First-principles data

Task: estimate the PBEsol result for orthorhombic Ba1 S1 Se2 V1 in #38 (ferromagnetic) (remark: doubtful: the average over energy may be far from the value at the Fermi level itself, and can even change the other way).
Answer: DOS within ~0.2 eV of EF 0.789 states/eV per atom

Task: estimate the OFR2 result for monoclinic Co3 Hf2 Ni4 in #12.
Answer: DOS within ~0.2 eV of EF 0.864 states/eV per atom, spin polarization near EF -26.42 % and highest spin moment of any atom 1.251 μB

Q: What does r2SCAN give for Hf2TlC MAX phase (uniaxial strain ∥ [0001]: +1.5%)?
A: The DOS within ~0.2 eV of EF is 0.227 states/eV per atom, the strain-induced change in total energy is 2.594 meV per atom and the uniaxial stress σ (positive in tension) is 3.274 GPa.

Task: estimate the LDA result for cubic B1 Pt6 V2 in #225.
Answer: DOS within ~0.2 eV of EF 1.030 states/eV per atom, spin polarization near EF 95.55 % and highest spin moment of any atom 2.031 μB